hybrid DFT (HSE06) gives AgBa2TeO6 (I4/m, No. 87) a highest zone-centre vibrational wavenumber from HSE06, excluding the LO shift of 709 cm⁻¹, a band strength A of the most intense infrared absorption with the HSE06 hybrid functional of 2831 km/mol per formula unit, a ΣI_IR/V (all modes, HSE06) of 58.95 km/mol per Å³ and a HSE06 IR intensity ratio I_max/ΣI of 33 %.
hybrid DFT (HSE06) gives ZnBe3Te4 (P-43m) a computed energy gap of 2.71 eV.